First-principles data

Task: estimate the r2SCAN result for TaNbMo2As8 [Pm].
Answer: avg. distance from Nb to its 11 NNs 2.850 Å and avg. distance from Ta to its 11 NNs 2.846 Å